Calculated properties

hexagonal lithium peroxide, [1-100] axis strained uniaxially by -0.75%
functional: DFT (PBEsol)
average electron effective mass: 0.90 m₀

NbZrTi2O8 in P422, No. 89
functional: r2SCAN meta-GGA
remark: doubtful: the gap is so narrow that the bands may be inverted
average electron effective mass: 2.77 m₀

C4H6N2S3 in P2_1/c, No. 14
functional: rVV10
average electron effective mass: 2.92 m₀

Pd2GeS6 in C2/m, No. 12
functional: r2SCAN+D3(BJ)
average electron effective mass: 0.75 m₀